Simulation summary

When Na₃HoCl₆ (space group P2₁/c) is calculated with r2SCAN+rVV10, the density is 3.09 g/cm3 and the ΔE vs. competing phases is 2 meV atom⁻¹.
Experimentally, MgS (cubic, Fm-3m) has a density of 2.68 g/cm³ (theoretical density). We ran r2SCAN on cubic magnesium sulfide (MgS) (space group #223) and found that its density is 1.68 g/cm3 and its ΔE vs. competing phases is 123 meV atom⁻¹.
When orthorhombic B<sub>2</sub>Li<sub>2</sub>Se<sub>5</sub> (space group #63) is calculated with PBE, the density is 3.26 g/cm3, the ΔE vs. competing phases is 17 meV atom⁻¹ and the energy of cohesion is 3.70 eV atom⁻¹.
Experiment gives Ge (Fd-3m) a density of 5.323 g/cm³ (at STP) and a cohesive energy of 3.87 eV per atom (bulk 3D crystal). We ran r2SCAN+rVV10 on diamond-cubic Ge (space group Fd-3m) and found that its density is 5.34 g/cm3, its ΔE vs. competing phases is 0 meV atom⁻¹ and its energy of cohesion is 4.06 eV atom⁻¹.
We ran r2SCAN on tetragonal barium strontium iron oxide (BaSrFe<sub>2</sub>O<sub>6</sub>) (space group #123) and found that its density is 6.13 g/cm3, its ΔE vs. competing phases is 36 meV atom⁻¹, its energy of cohesion is 5.26 eV atom⁻¹ and its D(E<sub>F</sub>) is 0.13 per eV per atom.
When orthorhombic barium copper scandium telluride (BaCuScTe<sub>3</sub>) (space group #63) is calculated with r2SCAN, the density is 5.88 g/cm3, the ΔE vs. competing phases is -23 meV atom⁻¹ and the energy of cohesion is 4.16 eV atom⁻¹.
We ran r2SCAN on monoclinic manganese iron boride (MnFe<sub>2</sub>B<sub>3</sub>) (space group #5) and found that its density is 6.71 g/cm3, its ΔE vs. competing phases is 1 meV atom⁻¹, its energy of cohesion is 5.53 eV atom⁻¹ and its D(E<sub>F</sub>) is 0.40 per eV per atom.
We ran r2SCAN+rVV10 on cubic ordered Cs<sub>0.25</sub>Rb<sub>0.75</sub>Cl (space group #229) and found that its density is 3.59 g/cm3, its ΔE vs. competing phases is 11 meV atom⁻¹ and its energy of cohesion is 3.35 eV atom⁻¹.
When rhombohedral Ni<sub>7</sub>Cu<sub>2</sub>Al<sub>5</sub> intermetallic (space group #166) is calculated with PBE, the density is 6.73 g/cm3, the ΔE vs. competing phases is 11 meV atom⁻¹, the energy of cohesion is 4.61 eV atom⁻¹ and the D(E<sub>F</sub>) is 0.52 per eV per atom.
When orthorhombic potassium chromium silver phosphide (K<sub>4</sub>CrAgP<sub>2</sub>) (space group #51) is calculated with r2SCAN+rVV10, the density is 2.84 g/cm3, the ΔE vs. competing phases is 58 meV atom⁻¹ and the energy of cohesion is 2.55 eV atom⁻¹.
When tetragonal sodium lithium lanthanum oxide (NaLiLa<sub>2</sub>O<sub>4</sub>) (space group #119) is calculated with r2SCAN, the density is 4.77 g/cm3, the ΔE vs. competing phases is 76 meV atom⁻¹ and the energy of cohesion is 5.63 eV atom⁻¹.
When tetragonal Co<sub>5</sub>Ni intermetallic (space group #123) is calculated with r2SCAN, the density is 8.93 g/cm3, the ΔE vs. competing phases is 46 meV atom⁻¹, the energy of cohesion is 4.68 eV atom⁻¹ and the D(E<sub>F</sub>) is 0.98 per eV per atom.
We ran PBE on orthorhombic barium manganese sulfide (BaMn<sub>2</sub>S<sub>3</sub>) (space group #63) and found that its density is 4.17 g/cm3, its ΔE vs. competing phases is -22 meV atom⁻¹ and its energy of cohesion is 4.33 eV atom⁻¹.
We ran r2SCAN on rhombohedral ClEu<sub>2</sub>P (space group #166) and found that its density is 5.65 g/cm3, its ΔE vs. competing phases is -44 meV atom⁻¹, its energy of cohesion is 4.21 eV atom⁻¹ and its D(E<sub>F</sub>) is 0.36 per eV per atom.
We ran r2SCAN+rVV10 on orthorhombic K<sub>2</sub>PtBi<sub>2</sub> intermetallic (space group #63) and found that its density is 6.94 g/cm3 and its energy of cohesion is 3.03 eV atom⁻¹.
We ran r2SCAN+rVV10 on RbKPdSb2 (space group Cmcm) and found that its density is 4.79 g/cm3 and its energy of cohesion is 2.95 eV atom⁻¹.
When tetragonal lutetium chromium fluoride (LuCrF<sub>5</sub>) (space group #83) is calculated with r2SCAN+U, the density is 3.86 g/cm3 and the ΔE vs. competing phases is 102 meV atom⁻¹.
When BeO4S (tetragonal, I-4) is measured, the density is 2.5 g/cm³ (298 K). When trigonal BeO<sub>4</sub>S (space group #152) is calculated with r2SCAN, the density is 2.74 g/cm3, the ΔE vs. competing phases is 11 meV atom⁻¹ and the energy of cohesion is 4.99 eV atom⁻¹.
We ran r2SCAN on rhombohedral GeH<sub>3</sub>Rb (space group #160) and found that its density is 2.93 g/cm3, its ΔE vs. competing phases is 36 meV atom⁻¹ and its energy of cohesion is 2.48 eV atom⁻¹.
When tetragonal barium ytterbium oxide (BaYb<sub>4</sub>O<sub>5</sub>) (space group #87) is calculated with r2SCAN, the density is 10.01 g/cm3, the ΔE vs. competing phases is 89 meV atom⁻¹ and the energy of cohesion is 5.44 eV atom⁻¹.
We ran r2SCAN on hexagonal uranium gallium nitride (U<sub>5</sub>Ga<sub>3</sub>N) (space group #193) and found that its density is 12.13 g/cm3, its ΔE vs. competing phases is 104 meV atom⁻¹, its energy of cohesion is 4.94 eV atom⁻¹ and its D(E<sub>F</sub>) is 1.27 per eV per atom.
We ran r2SCAN+U on orthorhombic nickel tungsten oxide (NiWO<sub>4</sub>) (space group #63) and found that its density is 6.61 g/cm3 and its ΔE vs. competing phases is 72 meV atom⁻¹.
When tetragonal Mg<sub>3</sub>SiTe (space group #129) is calculated with r2SCAN, the density is 2.89 g/cm3, the ΔE vs. competing phases is 51 meV atom⁻¹ and the energy of cohesion is 2.91 eV atom⁻¹.
When cubic BNi<sub>2</sub>O<sub>4</sub> (space group #227) is calculated with r2SCAN, the density is 5.72 g/cm3, the ΔE vs. competing phases is 183 meV atom⁻¹, the energy of cohesion is 5.32 eV atom⁻¹ and the D(E<sub>F</sub>) is 0.49 per eV per atom.